DFT results

According to LDA, W₂Sn₂S₅Te₃ (space group P3m1) has a density of states within about 0.4 eV of the Fermi level of 0.246 states/eV per atom.
At the LDA level, CoNi₃Si₈ (space group Pmmm) (at 5 GPa) (remark: doubtful) shows a density of states within about 0.4 eV of the Fermi level of 0.165 states/eV per atom.
At the GGA-PBE level, Pt₁₀In₂CS (space group Pmmm) shows a density of states within about 0.4 eV of the Fermi level of 0.393 states/eV per atom.
At the WC level, Mo₂CuNiAl₈ (space group P4/mmm) shows a density of states within about 0.4 eV of the Fermi level of 0.196 states/eV per atom.
At the LDA level, Mn₂CoNi (space group Pmmm) (under biaxial strain of -2% in the (001) plane) shows a density of states within about 0.4 eV of the Fermi level of 1.319 states/eV per atom and a largest spin moment on one atom of 1.796 μB.
At the PBE+D3(BJ) level, Ta₂Mo₂S₅Se₃ (space group Pm) (+3% shear, axes [100] and [010]) (remark: doubtful) shows a density of states within about 0.4 eV of the Fermi level of 0.464 states/eV per atom.
According to GFN1-xTB (tight binding), PbGe₁₅ (space group P3m1) has a density of states within about 0.4 eV of the Fermi level of 0.100 states/eV per atom, a shear modulus (Hill average) of 26.85 GPa, a Young's modulus (Hill average) of 70.83 GPa, an elastic constant C11 of 101.6 GPa, an elastic constant C12 of 50.82 GPa and an elastic constant C13 of 42.00 GPa.
According to GGA-PBE, MnFePtNi (space group Pmm2) (remark: doubtful) has a density of states within about 0.4 eV of the Fermi level of 0.961 states/eV per atom and a largest spin moment on one atom of 3.454 μB.
According to RPBE, TiV₂NbO₈ (space group Immm) (+2.25% shear, axes [100] and [001]) has a density of states within about 0.4 eV of the Fermi level of 0.444 states/eV per atom, a spin polarisation near the Fermi level of 92.17 % and a largest spin moment on one atom of 1.315 μB.
At the GGA-PBE level, V₅P₄Br₄ (space group Cm) (under biaxial strain of +1% in the (001) plane) shows a density of states within about 0.4 eV of the Fermi level of 0.592 states/eV per atom, an energy relative to the unstrained cell of 0.905 meV/atom and a mean in-plane stress, positive in tension of 0.854 GPa.
According to r²SCAN, NbWAl10 (space group R-3) has a density of states within about 0.4 eV of the Fermi level of 0.197 states/eV per atom.
According to RPBE, MgZn₄CuO₆ (space group P3m1) has a density of states within about 0.4 eV of the Fermi level of 0.242 states/eV per atom, a spin polarisation near the Fermi level of -32.50 % and a largest spin moment on one atom of 0.309 μB.
According to LDA, NiPd (space group P4mm) has a density of states within about 0.4 eV of the Fermi level of 1.547 states/eV per atom, a spin polarisation near the Fermi level of -48.70 % and a largest spin moment on one atom of 0.757 μB.
At the GGA-PBE level, SnSi₅C₃Ge₃ (space group P3m1) (remark: doubtful) shows a density of states within about 0.4 eV of the Fermi level of 0.276 states/eV per atom.
At the LDA level, Se2MoO9 (space group Cmmm) (at 9 GPa) shows a density of states within about 0.4 eV of the Fermi level of 0.245 states/eV per atom.
At the LDA level, NbVMo₂S₈ (space group P6̄m2) shows a density of states within about 0.4 eV of the Fermi level of 0.388 states/eV per atom, a spin polarisation near the Fermi level of -3.36 % and a largest spin moment on one atom of 0.266 μB.
According to PBE+D3(BJ), Sn4S3Se5 (space group Cm) (on the lattice of W4S3Se5) has a density of states within about 0.4 eV of the Fermi level of 0.420 states/eV per atom.
At the r²SCAN level, MnGa (space group Pm3̄m) (remark: not the ground state) shows a density of states within about 0.4 eV of the Fermi level of 0.628 states/eV per atom and a largest spin moment on one atom of 3.501 μB.
At the GGA-PBEsol level, CuV₂S₄ (space group Fd3̄m) (remark: doubtful: the average over energy may be far from the value at the Fermi level itself, and can even change the other way) shows a density of states within about 0.4 eV of the Fermi level of 0.820 states/eV per atom.
At the optB88-vdW level, V2WMoS8 (space group Pmm2) (remark: doubtful) shows a density of states within about 0.4 eV of the Fermi level of 0.466 states/eV per atom.
At the GGA-PBE level, In (space group Im3̄m) shows a density of states within about 0.4 eV of the Fermi level of 0.480 states/eV per atom and an energy relative to the R-3m structure of 2.82 meV/atom.
According to GGA-PBEsol, TaWN₂ (space group Pmm2) (under biaxial strain of +1.5% in the (001) plane) has a density of states within about 0.4 eV of the Fermi level of 0.394 states/eV per atom.
At the GGA-PBEsol level, Hf₂NbVO₈ (space group Cmm2) (remark: doubtful: the average over energy may be far from the value at the Fermi level itself, and can even change the other way) shows a density of states within about 0.4 eV of the Fermi level of 0.313 states/eV per atom and a spin polarisation near the Fermi level of 94.68 %.
According to r²SCAN, CoCu₇In₄ (space group P3̄m1) has a density of states within about 0.4 eV of the Fermi level of 0.376 states/eV per atom.